Calculated properties

Task: estimate the r2SCAN+D4 result for BrO₅ScZr₂ [Pmmn] (ISPIN = 1).
Answer: formation energy -3.51 eV/atom

Q: What does r2SCAN give for BaC₂N₂Se₂ [C2/c]?
A: The electronic permittivity is 3.50.